According to r²SCAN, a Ga atom (with a share of the trapped electrons; neighbours O at 1.85, 1.92 and 1.95 Å; nearest metal In at 2.62 Å; 2.16 Å from the defect) at an O vacancy holding one H (charge -1; as H on metal; the missing O was bonded to 1 In, 1 Ga and 2 Zn; nearest metals Zn at 1.8 Å, In at 2.0 Å, Ga at 2.2 Å, Zn at 2.3 Å and In at 3.4 Å) in InGaZnO4 (amorphous, quench rate = 270 K/ps) (remark: not checked against measurements; a learned potential made the glass; it may ionize in a larger cell; metals trap two of the electrons, and in HSE06 such forms are almost never as stable as charge +1; includes a lasting rearrangement of the glass; without the cell's charged background, about 0.2 eV higher per unit of positive charge; with the core hole its sign may differ) has an initial-state Ga 1s binding-energy shift (relative to its element's mean in the defect-free film) of -0.14 eV and an initial-state Ga 1s binding-energy shift (relative to the same atom without the defect) of -0.31 eV.